First-principles data

Calculations on Ti2MoHg in Fm-3m with r²SCAN+rVV10 yield a mean atomic volume of 16.6 Å³ per atom.